Crystal, System, Functional, Remark, Result
alpha-quartz silicon(IV) oxide, "F–N defect pair (F_i–N_O), C1-symmetric defect with net charge 0", RPBE at r2SCAN's lattice, -, bond length N-F (at the defect) 1.448 Å
clean Ru(0001), "N atom (bonded to 3 F, and to Ru of the surface) of intact adsorbed NF3, adsorbed at an areal density of 0.99/nm²", r2SCAN+rVV10, "at best metastable, as a reacted form is lower", bond length N-F 1.41 Å; bond length N-Ru (to the surface) 2.04 Å; height above the adsorbate-free surface's top heavy atom 2.2 Å
"dimerized Si(100) (2×1) with a monolayer of H, one on each dimer atom", "N atom (in FN; bonded to F, and to 2 Si of the surface) of reacted NF3 (split into FN (on Si) and 2 × F (on Si)), adsorbed at an areal density of 0.85/nm²", r2SCAN+rVV10, other products may be lower, bond length N-F 1.47 Å; shortest bond length N-Si (to the surface) 1.73 Å; longest bond length N-Si (to the surface) 1.77 Å; height above the adsorbate-free surface's top heavy atom 0.2 Å
clean Rh(111), "N atom (bonded to 3 F, and to Rh of the surface) of intact adsorbed NF3, adsorbed at an areal density of 1.01/nm²", r2SCAN+rVV10, "at best metastable, as a reacted form is lower", bond length N-F 1.41 Å; bond length N-Rh (to the surface) 1.98 Å; height above the adsorbate-free surface's top heavy atom 2.2 Å